Calculated properties

1. GdLu(PO4)2 (I-4m2, tetragonal): r2SCAN P–O nearest-neighbor distance 1.54 Å, Lu–O nearest-neighbor distance 2.30 Å, Gd–O nearest-neighbor distance 2.32 Å
2. Hf2V2GeSi (P4mm, tetragonal): r2SCAN magnitude of the Ge quadrupole coupling constant 0.758 MHz, highest nuclear quadrupole resonance frequency of germanium 0.126 MHz, principal component of the electric field gradient at the silicon site -0.58 ×10²¹ V/m², EFG asymmetry parameter η at the Si site 0.00